Compound & Symmetry & Functional & Result \\
\hline
ThAl & #63 & r2SCAN & principal EFG component Vzz at the Th site 5.70 ×10²¹ V/m²; ηQ(Th) 0.94; Th quadrupolar coupling constant CQ (absolute value) 429 MHz; Th NQR frequency ν_NQR (highest line) 115 MHz; principal EFG component Vzz at the Al site 0.62 ×10²¹ V/m²; ηQ(Al) 0.08 \\
BaMgIr & #129 & r2SCAN & principal EFG component Vzz at the Ir site -7.14 ×10²¹ V/m² \\
K3AuSe13 & #13 & r2SCAN+rVV10 & principal EFG component Vzz at the Au site 15.7 ×10²¹ V/m²; ηQ(Au) 0.12; Au quadrupolar coupling constant CQ (absolute value) 208 MHz; Au NQR frequency ν_NQR (highest line) 104 MHz \\
Ba5Pt2In & #140 & r2SCAN & principal EFG component Vzz at the Pt site -16.3 ×10²¹ V/m²; ηQ(Pt) 0.26; principal EFG component Vzz at the In site -4.20 ×10²¹ V/m²; ηQ(In) 0.00; In quadrupolar coupling constant CQ (absolute value) 78.5 MHz; In NQR frequency ν_NQR (highest line) 13.1 MHz \\
BaPtIn & #198 & r2SCAN & principal EFG component Vzz at the Pt site 27.8 ×10²¹ V/m²; ηQ(Pt) 0.00 \\
YRuIrGe2 & #119 & r2SCAN & principal EFG component Vzz at the Ir site 8.04 ×10²¹ V/m²; ηQ(Ir) 0.00; Ir quadrupolar coupling constant CQ (absolute value) 159 MHz; Ir NQR frequency ν_NQR (highest line) 79.3 MHz \\
HgIr(PO4)2 & #12 & r2SCAN & principal EFG component Vzz at the Hg site -49.0 ×10²¹ V/m²; ηQ(Hg) 0.35; Hg quadrupolar coupling constant CQ (absolute value) 458 MHz; Hg NQR frequency ν_NQR (highest line) 234 MHz; principal EFG component Vzz at the Ir site -18.9 ×10²¹ V/m²; ηQ(Ir) 0.15 \\
IrVTe4 & #8 & r2SCAN+rVV10 & principal EFG component Vzz at the Ir site 5.82 ×10²¹ V/m²; ηQ(Ir) 0.20; Ir quadrupolar coupling constant CQ (absolute value) 115 MHz; Ir NQR frequency ν_NQR (highest line) 57.8 MHz \\
La4IrGe3 & #25 & r2SCAN & principal EFG component Vzz at the Ir site -19.0 ×10²¹ V/m²; ηQ(Ir) 0.95; Ir quadrupolar coupling constant CQ (absolute value) 375 MHz; Ir NQR frequency ν_NQR (highest line) 214 MHz \\
Ca2IrGa6 & #12 & r2SCAN & principal EFG component Vzz at the Ir site 3.04 ×10²¹ V/m²; ηQ(Ir) 0.96 \\
Mg3WIr4 & #123 & r2SCAN & principal EFG component Vzz at the Ir site 2.38 ×10²¹ V/m²; ηQ(Ir) 0.28; Ir quadrupolar coupling constant CQ (absolute value) 47.0 MHz; Ir NQR frequency ν_NQR (highest line) 23.8 MHz \\
Cu3Au2 & #12 & r2SCAN & principal EFG component Vzz at the Au site -3.28 ×10²¹ V/m²; ηQ(Au) 0.37; Au quadrupolar coupling constant CQ (absolute value) 43.4 MHz; Au NQR frequency ν_NQR (highest line) 22.2 MHz \\
Cs3RbAu6S5 & #157 & r2SCAN+rVV10 & principal EFG component Vzz at the Au site -54.8 ×10²¹ V/m²; ηQ(Au) 0.10; Au quadrupolar coupling constant CQ (absolute value) 724 MHz; Au NQR frequency ν_NQR (highest line) 363 MHz \\
Pd6AuSn & #123 & r2SCAN & principal EFG component Vzz at the Au site 2.40 ×10²¹ V/m²; ηQ(Au) 0.00; Au quadrupolar coupling constant CQ (absolute value) 31.7 MHz; Au NQR frequency ν_NQR (highest line) 15.8 MHz \\
Nd3Ir & Pnma & r2SCAN & principal EFG component Vzz at the Ir site 20.9 ×10²¹ V/m²; ηQ(Ir) 0.59; Ir quadrupolar coupling constant CQ (absolute value) 412 MHz; Ir NQR frequency ν_NQR (highest line) 218 MHz \\
LaIrPdSn2 & #129 & r2SCAN & principal EFG component Vzz at the Ir site 0.24 ×10²¹ V/m²; ηQ(Ir) 0.00 \\
Ca5Ga2Ge & I4/mcm & r2SCAN & principal EFG component Vzz at the Ga site -6.71 ×10²¹ V/m²; ηQ(Ga) 0.29; Ga quadrupolar coupling constant CQ (absolute value) 27.7 MHz; Ga NQR frequency ν_NQR (highest line) 14.1 MHz; principal EFG component Vzz at the Ge site 0.08 ×10²¹ V/m²; ηQ(Ge) 0.00 \\
K6HgO2 & #162 & r2SCAN+rVV10 & principal EFG component Vzz at the Hg site 13.1 ×10²¹ V/m²; ηQ(Hg) 0.00 \\
KAu(IO3)4 & C2 & r2SCAN & principal EFG component Vzz at the Au site 13.8 ×10²¹ V/m²; ηQ(Au) 0.19; Au quadrupolar coupling constant CQ (absolute value) 183 MHz; Au NQR frequency ν_NQR (highest line) 92.1 MHz \\
Os2OF8 & #12 & r2SCAN+rVV10 & principal EFG component Vzz at the Os site -27.8 ×10²¹ V/m²; ηQ(Os) 0.49; Os quadrupolar coupling constant CQ (absolute value) 578 MHz; Os NQR frequency ν_NQR (highest line) 300 MHz \\
Ir2NbGa & #123 & r2SCAN & principal EFG component Vzz at the Ir site 4.64 ×10²¹ V/m²; ηQ(Ir) 0.00; Ir quadrupolar coupling constant CQ (absolute value) 91.6 MHz; Ir NQR frequency ν_NQR (highest line) 45.8 MHz; principal EFG component Vzz at the Nb site -0.27 ×10²¹ V/m² \\
V2IrPd5 & Amm2 & r2SCAN & principal EFG component Vzz at the Ir site 7.96 ×10²¹ V/m²; ηQ(Ir) 0.30; Ir quadrupolar coupling constant CQ (absolute value) 157 MHz; Ir NQR frequency ν_NQR (highest line) 79.7 MHz \\
Pd2PtBi4 & #166 & r2SCAN & principal EFG component Vzz at the Pt site -8.12 ×10²¹ V/m²; ηQ(Pt) 0.00 \\
Rb5AuSb2 & #166 & r2SCAN+rVV10 & principal EFG component Vzz at the Au site -50.9 ×10²¹ V/m²; ηQ(Au) 0.00; Au quadrupolar coupling constant CQ (absolute value) 673 MHz; Au NQR frequency ν_NQR (highest line) 336 MHz \\